Simulation summary

Task: estimate the DFT-PBEsol result for ordered Si0.5Sn0.5 (Pnnm).
Answer: bulk modulus 62 GPa

Task: estimate the DFT-PBEsol result for CsKLiBi (R3m).
Answer: bulk modulus 8 GPa

Task: estimate the PET-OMat-S (machine-learned potential) result for NiPtCoSi3 (R3m).
Answer: bulk modulus 148 GPa

Task: estimate the DFT (LDA) result for ordered Sn0.1Ge0.3Si0.6 (I-4m2).
Answer: bulk modulus 83 GPa

Task: estimate the MACE-MPA-0 (machine-learned potential) result for InAuRhY (Pmmm) (remark: doubtful: it relaxed to a cell whose proportions differ from the given one's by over 8%).
Answer: bulk modulus 91 GPa

Task: estimate the MACE-MPA-0 (machine-learned potential) result for Mo5TiGe2 (P-4m2).
Answer: bulk modulus 246 GPa

Q: What does PET-OMAD-S (machine-learned potential) give for CdHgMgS3 (Imm2)?
A: The bulk modulus is 58 GPa.

Task: estimate the MACE-MPA-0 (machine-learned potential) result for HfSc2S4 (Cmmm).
Answer: bulk modulus 74 GPa

Task: estimate the PET-OMAD-S (machine-learned potential) result for PdTi5 (P4/mmm) (remark: doubtful: it relaxed to a cell whose proportions differ from the given one's by over 8%).
Answer: bulk modulus 113 GPa

Task: estimate the DFT-PBEsol result for ZnCdMg (Imma).
Answer: bulk modulus 62 GPa

Task: estimate the PET-MAD-S 1.6+D3(BJ) (machine-learned potential) result for TaAu3SSe3 (R3m).
Answer: bulk modulus 46 GPa

Q: What does MACE-MPA-0 (machine-learned potential) give for AlSc3O (Cmmm)?
A: The bulk modulus is 85 GPa.

Q: What does DFT-PBEsol give for AlInO3 (P6_3/mmc)?
A: The bulk modulus is 197 GPa.

Q: What does DFT (LDA) give for SnSc2Sb (R-3m)?
A: The bulk modulus is 73 GPa.

Q: What does MACE-MPA-0 (machine-learned potential) give for CuPdIn (C2/m)?
A: The bulk modulus is 106 GPa.

Q: What does DFT-PBEsol give for TiSi4C5 (P3m1)?
A: The bulk modulus is 209 GPa.

Task: estimate the DFT-PBEsol result for Ni4PdLa (Cmmm).
Answer: bulk modulus 152 GPa

Q: What does DFT-PBEsol give for SnPdY (P-62m)?
A: The bulk modulus is 106 GPa.

Q: What does PET-OMAD-S (machine-learned potential) give for Hg5ZnS2Te4 (P3m1)?
A: The bulk modulus is 45 GPa.

Task: estimate the MACE-MPA-0 (machine-learned potential) result for RuBaAs (P4/nmm).
Answer: bulk modulus 29 GPa

Q: What does DFT (r2SCAN) give for Cu2MnZrS4 (Fmm2)?
A: The bulk modulus is 74 GPa.

Q: What does hybrid DFT (HSE06) give for ScHf4Ti (Amm2)?
A: The bulk modulus is 101 GPa.

Q: What does MACE-MPA-0 (machine-learned potential) give for AlIn2ScO6 (C2/m)?
A: The bulk modulus is 162 GPa.

Task: estimate the DFT-PBEsol result for HfCdZn (P4/nmm).
Answer: bulk modulus 93 GPa

Q: What does DFT-PBEsol give for CuPd7 (Fm-3m)?
A: The bulk modulus is 200 GPa.

Task: estimate the rVV10 result for Pt3TeSSe4 (Cm).
Answer: bulk modulus 51 GPa

Q: What does PET-OMAD-S (machine-learned potential) give for PtPdCa2H8 (C2/m) (remark: doubtful: it relaxed to a cell whose proportions differ from the given one's by over 8%)?
A: The bulk modulus is 44 GPa.

Q: What does PET-OMAD-S (machine-learned potential) give for GaBP2 (Pmc21)?
A: The bulk modulus is 113 GPa.

Q: What does DFT (LDA) give for Al2ZnSc3 (P4/mmm)?
A: The bulk modulus is 88 GPa.

Task: estimate the HSE12s result for SrTiNb2O8 (C2/m).
Answer: bulk modulus 58 GPa

Q: What does DFT-PBEsol give for BaLaIn4 (P6/mmm)?
A: The bulk modulus is 38 GPa.

Q: What does PET-OMAD-S (machine-learned potential) give for Ba2AgO2I (R-3m)?
A: The bulk modulus is 40 GPa.